DFT results

crystal & space group & case & functional & result & measured \\
\hline
HfN$_2$Zn & P3m1 & temperature: 300 & Boltzmann equation in PET-MAD, on a structure that the potential relaxed and DFT didn't & MLIP-BTE fraction of phonon thermal conductivity arising from intermode tunneling at 300 K 2 %; 4ph share of the total scattering rate of heat-carrying phonons at 300 K (phonon BTE with an ML potential) 7 %; phonon mean free path at which the normalized cumulative κ$_L$ reaches 0.5 (BTE with an MLFF, T = 300 K) 51.2 nm & - \\
HfPtGe & F-43m & temperature: 300 & Boltzmann equation in PET-MAD, on a structure that the potential relaxed and DFT didn't & MLIP-BTE fraction of phonon thermal conductivity arising from intermode tunneling at 300 K 1 %; 4ph share of the total scattering rate of heat-carrying phonons at 300 K (phonon BTE with an ML potential) 4 %; phonon mean free path at which the normalized cumulative κ$_L$ reaches 0.5 (BTE with an MLFF, T = 300 K) 114.3 nm & - \\
YAB (yttrium aluminium borate) & - & temperature: 300 & Boltzmann equation in PET-MAD, on a structure that the potential relaxed and DFT didn't & MLIP-BTE fraction of phonon thermal conductivity arising from intermode tunneling at 300 K 7 %; 4ph share of the total scattering rate of heat-carrying phonons at 300 K (phonon BTE with an ML potential) 7 %; phonon mean free path at which the normalized cumulative κ$_L$ reaches 0.5 (BTE with an MLFF, T = 300 K) 17.1 nm; lattice thermal conductivity κ$_a$ at 300 K (Boltzmann transport, ML potential) 8.15 W/m-K; κ$_L$ along b at 300 K (BTE, MLIP) 8.15 W/m-K; lattice thermal conductivity along the c axis at 300 K (BTE, MLIP) 10.06 W/m-K & thermal conductivity 11.891 W/(m K) (single crystal, along a), thermal conductivity 11.591 W/(m K) (single crystal, along c) \\
zinc rhodate spinel & - & temperature: 300 & Boltzmann equation in PET-MAD, on a structure that the potential relaxed and DFT didn't & MLIP-BTE fraction of phonon thermal conductivity arising from intermode tunneling at 300 K 1 %; 4ph share of the total scattering rate of heat-carrying phonons at 300 K (phonon BTE with an ML potential) 7 %; phonon mean free path at which the normalized cumulative κ$_L$ reaches 0.5 (BTE with an MLFF, T = 300 K) 144.0 nm & - \\
BaCs$_2$HgSb$_2$ & Pmc2$_1$ & temperature: 300 & Boltzmann equation in PET-OMAD, on a structure that the potential relaxed and DFT didn't & MLIP-BTE fraction of phonon thermal conductivity arising from intermode tunneling at 300 K 42 %; 4ph share of the total scattering rate of heat-carrying phonons at 300 K (phonon BTE with an ML potential) 17 %; phonon mean free path at which the normalized cumulative κ$_L$ reaches 0.5 (BTE with an MLFF, T = 300 K) 4.5 nm & - \\
PdSSe & P2$_1$/c & temperature: 300 & Boltzmann equation in PET-MAD, on a structure that the potential relaxed and DFT didn't & MLIP-BTE fraction of phonon thermal conductivity arising from intermode tunneling at 300 K 1 %; 4ph share of the total scattering rate of heat-carrying phonons at 300 K (phonon BTE with an ML potential) 7 %; phonon mean free path at which the normalized cumulative κ$_L$ reaches 0.5 (BTE with an MLFF, T = 300 K) 56.2 nm & - \\
As$_2$Be$_2$Ca & P-3m1 & temperature: 300, grain: 50 & Boltzmann equation in PET-MAD, on a structure that the potential relaxed and DFT didn't & MLIP-BTE fraction of phonon thermal conductivity arising from intermode tunneling at 300 K 1 %; 4ph share of the total scattering rate of heat-carrying phonons at 300 K (phonon BTE with an ML potential) 15 %; phonon mean free path at which the normalized cumulative κ$_L$ reaches 0.5 (BTE with an MLFF, T = 300 K) 46.5 nm; mean phonon thermal conductivity κ$_{ph}$ at 300 K and 50 nm grain size from the Boltzmann transport equation with a machine-learned interatomic potential 11.6 W/m-K & - \\
CdGeLi$_2$O$_4$ & Pmn2$_1$ & temperature: 300 & Boltzmann equation in PET-MAD, on a structure that the potential relaxed and DFT didn't & MLIP-BTE fraction of phonon thermal conductivity arising from intermode tunneling at 300 K 4 %; 4ph share of the total scattering rate of heat-carrying phonons at 300 K (phonon BTE with an ML potential) 6 %; phonon mean free path at which the normalized cumulative κ$_L$ reaches 0.5 (BTE with an MLFF, T = 300 K) 58.2 nm & - \\
AcBO$_3$ & P2$_1$/m & temperature: 300 & Boltzmann equation in PET-MAD, on a structure that the potential relaxed and DFT didn't & MLIP-BTE fraction of phonon thermal conductivity arising from intermode tunneling at 300 K 9 %; 4ph share of the total scattering rate of heat-carrying phonons at 300 K (phonon BTE with an ML potential) 9 %; phonon mean free path at which the normalized cumulative κ$_L$ reaches 0.5 (BTE with an MLFF, T = 300 K) 15.6 nm & - \\
FLuS & P4/nmm & temperature: 300 & Boltzmann equation in PET-MAD, on a structure that the potential relaxed and DFT didn't & MLIP-BTE fraction of phonon thermal conductivity arising from intermode tunneling at 300 K 5 %; 4ph share of the total scattering rate of heat-carrying phonons at 300 K (phonon BTE with an ML potential) 6 %; phonon mean free path at which the normalized cumulative κ$_L$ reaches 0.5 (BTE with an MLFF, T = 300 K) 16.0 nm & - \\
dilanthanum trisulfide & P-3m1 & temperature: 300 & Boltzmann equation in PET-MAD, on a structure that the potential relaxed and DFT didn't & MLIP-BTE fraction of phonon thermal conductivity arising from intermode tunneling at 300 K 12 %; 4ph share of the total scattering rate of heat-carrying phonons at 300 K (phonon BTE with an ML potential) 13 %; phonon mean free path at which the normalized cumulative κ$_L$ reaches 0.5 (BTE with an MLFF, T = 300 K) 7.5 nm & - \\
AuLaTe$_2$ & Pbcm & temperature: 300 & Boltzmann equation in PET-OMat, on a structure that the potential relaxed and DFT didn't & MLIP-BTE fraction of phonon thermal conductivity arising from intermode tunneling at 300 K 20 %; 4ph share of the total scattering rate of heat-carrying phonons at 300 K (phonon BTE with an ML potential) 19 %; phonon mean free path at which the normalized cumulative κ$_L$ reaches 0.5 (BTE with an MLFF, T = 300 K) 4.6 nm & - \\